the aqueous cleavage of the B-O bond of B(OH)2-OSi(OH)3 (a cluster model of borosilicate glass) by H2PO4⁻, 3 further explicit waters, etchant at 1 mol/L, associative path
functional: ωB97M-V/SMD//B3LYP-D4
remark: this method missed its lab check
electronic energy of the product complex relative to the isolated reactants: -63.5 kJ/mol

reaction of Si(OH)₂F-OH with the HF₂⁻ ion in water that breaks the Si-O bond, 3 added explicit waters, c(etchant) = 1 mol/L, along the associative path
functional: ωB97M-V/SMD//B3LYP-D4
remark: this method missed its lab check
electronic energy of the product complex relative to the isolated reactants: -94.0 kJ/mol

the aqueous cleavage of the Si-H bond of Si(SiH3)(OH)2-H (a cluster model of silicon) by F⁻, 3 further explicit waters, etchant at 1 mol/L, associative path
functional: ωB97M-V/SMD//B3LYP-D4
remark: this method missed its lab check
electronic energy of the product complex relative to the isolated reactants: -108.5 kJ/mol

reaction of HF with the SiF₂O(SiH₂O) ring (a cluster representing strained SiO₂) in water that breaks the Si–O bond of SiF₂-O, 3 added explicit waters, c(etchant) = 1 mol/L, along the associative path
functional: ωB97M-V/SMD//B3LYP-D4
remark: this method missed its lab check
electronic energy of the product complex relative to the isolated reactants: -162.9 kJ/mol

the aqueous cleavage of the Ga-Sb bond of GaCl2(H2O)-SbH2 (a cluster model of GaSb) by HCl, 3 further explicit waters, etchant at 1 mol/L, its parts already together, a path on which the metal first binds the new group
functional: ωB97M-V/SMD//B3LYP-D4
remark: this method missed its lab check; includes the metal's uptake of water; the metal may hold too few waters
electronic energy of the product complex relative to the isolated reactants: -60.1 kJ/mol

Si–N bond-breaking reaction between OH⁻ and a cluster mimicking silicon nitride (Si(NH₂)₂F-NHSiH₃) under aqueous conditions, 3 added explicit waters, c(etchant) = 1 mol/L, along the associative path
functional: ωB97M-V/SMD//B3LYP-D4
remark: this method missed its lab check
electronic energy of the product complex relative to the isolated reactants: -99.0 kJ/mol

the aqueous cleavage of the Si-Si bond of Si(AsH2)(SiH3)(OH)-SiH3 (a cluster model of silicon with arsenic) by HF2⁻, 3 further explicit waters, etchant at 1 mol/L, associative path
functional: ωB97M-V/SMD//B3LYP-D4
remark: this method missed its lab check
electronic energy of the product complex relative to the isolated reactants: -156.6 kJ/mol

HF₂⁻-mediated Zr–O bond scission in the ZrO₂ model cluster Zr(OH)₂F-OZr(OH)₃ in water, 3 additional explicit H₂O, etchant at 1 mol L⁻¹, path starting with binding of the new group at the metal center
functional: ωB97M-V/SMD//B3LYP-D4
remark: this method missed its lab check; includes the metal's uptake of water; the metal may hold too few waters; forms with a further bridge, which can be much lower, were left out
electronic energy of the product complex relative to the isolated reactants: -217.3 kJ/mol